{"formula": "net deposition reaction WOCl4 (g) + 1⁄2 CH3CH(CH3)OH (g) -> W (s) + 3⁄2 CO (g) + 4 HCl (g)", "xc": "ωB97M-V with measured sublimation enthalpies", "remark": "this method missed its lab check", "reaction enthalpy at 298 K [eV]": 2.42}
{"formula": "reaction MoO2F2(g) + 1/3 CH3CH(CH3)OH(g) → Mo(s) + CO2(g) + 1/3 H2O(g) + 2 HF(g)", "xc": "ωB97M(2) with measured sublimation enthalpies", "remark": "the same calculation in ωB97M-V missed its lab check", "reaction enthalpy at 298 K [eV]": 0.74}